First-principles data

1. Ag2HgGeS2Te2 (space group Fmm2, #42): WC N(E) within ~0.4 eV of E_F 0.120 states/eV per atom
2. Sc5Co4Sn (space group P4/mmm), (110) surface, 8.7 Å film: HSE (remark: doubtful) net magnetization 0.2 Bohr magnetons per atom